formula	functional	density of states within about 0.2 eV of the Fermi energy [states/eV per atom]	Fermi-surface average of v_F [10⁵ m/s]
C11b CuHf2	DFT-r2SCAN	0.456	4.137
B2 CdSc	DFT-PBE	1.084	3.216